HSE06 at r2SCAN's lattice run on β-Si3N4 in P63/m, P on Si's site next to P on Si's site, charge 0, Cs symmetry finished: shortest P–N bond length at the defect = 1.540 Å